Simulation summary

Compound & Space group & System & Functional & Result \\
\hline
intermetallic Ti$_{3}$Sn & Pm$\bar{3}$m, #221 & - & SG4 & volume 17.4 Å³ per atom \\
SrAcO2I & I4mm & Te substituting for I, 1 in 5 & SevenNet-0 (machine-learned potential) & substitution energy 1.21 eV \\
Rh3Se8 & R-3 & Ga substituting for Rh, 1 in 9 & r2SCAN-L & density of states within about 0.4 eV of the Fermi level 0.369 states/eV per atom \\
In2Ga5GeP2Sb6 & P1 & close pair & MACE-MPA-0 (machine-learned potential) & interaction energy of the pair (negative for attraction) 0.030 eV \\